First-principles data

Q: What does DFT-r2SCAN give for Os on Al's site in α-Al2O3 (R-3c) (net spin 1 μB at charge -2 and 0 μB at charge -3) (remark: one charge is never the lowest (negative U); the carrier changes its orbital on the way; one vibration describes it poorly; from an extrapolated curve; such barriers missed their lab check, and real ones can be far lower)?
A: The Marcus barrier for electron capture in charge state -2 is 0.29 eV and the Marcus barrier for valence-band hole capture by the -3 charge state is 1.11 eV.

Task: estimate the HSE06 ΔSCF on r2SCAN+rVV10 geometries result for a C atom (in C5HF6O2; bonded to O and 2 C; one of 2 alike) of reacted hexafluoroacetylacetone (enol) (split into C5HF6O2 (on Zr) and H (on O)) on hydroxylated monoclinic ZrO₂(1̄11) surface (4.5 bridging OH/nm²) (adsorbed at an areal density of 0.75/nm²) (remark: not checked against measurements; other products may be lower; less sure, as electrons probably drifted into a level that the hole pulls down).
Answer: C 1s ΔBE (ref. C in gas-phase hfacH, bonded to O and 2 C, bonds to non-H atoms 1.23, 1.43 and 1.54 Å) -1.70 eV

Task: estimate the HSE06 on r2SCAN geometries result for SiO₂ (silica) (P3₁21) (α-quartz structure, uniaxial strain perpendicular to the (101̄0) plane, in-plane lattice parameters fixed) (remark: on a coarse k-mesh that may miss the band edges).
Answer: E_g at the highest stress reached with r2SCAN 3.34 eV

Q: What does DFT-r2SCAN give for a gallium dangling bond back-bonded to three nitrogen atoms near the interface of SiO₂ on polar GaN faces (0.7 Å into the GaN from interface 1, the Ga face, (0001), of GaN against SiO2, total charge 0, reaction: Ga-H + HF → Ga-F + H2) (remark: one path at one site in one model; the H2 is bound to the site; an end point may not be fully relaxed; more than one step, with one saddle converged; not checked against measurements)?
A: The ΔE_TS relative to a lone neutral passivated DB and HF gas is 0.07 eV.

Q: What does PBEsol ΔSCF on r2SCAN+rVV10 geometries give for a C atom (in CH3AlCl; bonded to 3 H and Al) of reacted AlMe2Cl (split into CH3AlCl (on Mo and O) and CH3 (on Mo)) on Mo(110) surface with a 1/2 ML (2×1) oxygen overlayer in threefold sites (adsorbed at an areal density of 0.89/nm²) (remark: its lab check passed, but had no case like this; other products may be lower; the hole is probably overscreened in this small cell)?
A: The Fermi-referenced C 1s XPS binding energy calibrated to a single measured peak is 284.11 eV.

Q: What does LAK on r2SCAN geometries give for an O atom (bonded to 1 In and 3 Ga; 3.70 Å from the defect) at interstitial H (charge -1; as H on metal; nearest metals Ga at 1.7 Å, Zn at 1.8 Å, Ga at 2.5 Å, In at 2.9 Å and In at 3.2 Å) in a-InGaZnO₄ (cooling rate 3 K/ps) (remark: such values missed their lab check; a learned potential made the glass; usually not the lowest form at this charge)?
A: The ¹⁷O C_Q is 2.35 MHz.

Q: What does rev-vdW-DF2 give for WBr₅ on Si-terminated tetragonal WSi₂(112)?
A: The adsorption zero-point energy difference, adsorbed minus free state is 0.02 eV, the q_ads (Bader) is -1.31 e, the ΔΦ upon adsorption (1 adsorbate per 1.24 nm²) is 0.68 eV and the maximum harmonic vibrational wavenumber of the adsorbate is 213 cm-1.

Task: estimate the B3LYP-D4/C-PCM result for the second transition state in the aqueous cleavage of the Si-O bond of Si(OH)3-OSiH3 (a cluster model of SiO2) by F⁻ (4 further explicit waters, etchant at 1 mol/L, associative path; at this point: Si-O breaks).
Answer: Si–O(leaving group) distance 2.378 Å and magnitude of the imaginary frequency ν‡ 98 cm-1

Task: estimate the optB88-vdW//r2SCAN+rVV10 result for bis(tert-butylimido)bis(dimethylamido)molybdenum adsorbed on amorphous Ta2O5 with 4.7 OH per nm² (1.27 nm² cell) (remark: not checked against measurements; a lower, reacted state exists; crowded by its periodic images; one patch of a glass that a learned potential made; the slab has a lower form).
Answer: molecular ΔE_ads (negative for binding) -2.09 eV

Task: estimate the r2SCAN+rVV10 result for wurtzite GaN with B on 8.33% of the cation sites (stress-free, one quasi-random Ga44B4N48 cell, single domain) (remark: not checked against measurements).
Answer: elastic stiffness coefficient c11 (Voigt notation) 385 GPa, elastic stiffness coefficient c12 (Voigt notation) 140 GPa, elastic stiffness coefficient c13 (Voigt notation) 103 GPa, elastic stiffness coefficient c33 (Voigt notation) 417 GPa and elastic stiffness coefficient c44 (Voigt notation) 104 GPa

Task: estimate the r2SCAN+rVV10 result for a free-standing (112) film of 8 cation layers cut from tetragonal (P42/nmc) HfO2 (indexed on a 3.6 × 3.6 × 5.2 Å cell, bare) (remark: not checked against measurements; it may have no barrier to the lower form; only metastable).
Answer: average Bader charge per cation in cation layer 7 from the higher-E_vac surface 2.66 e and average Bader charge per cation in cation layer 8 from the higher-E_vac surface 2.59 e

Task: estimate the RPBE result for a 4-atom Pd cluster on TiN(111) terminated by a complete NH layer at the positions of the next N layer (before reaction with the surface) (remark: the same calculation in r2SCAN+rVV10 missed its lab check; a lower flat form between the capping groups may have been missed; an idealized termination).
Answer: energy of the heaped or upright form less the flat-lying form -0.53 eV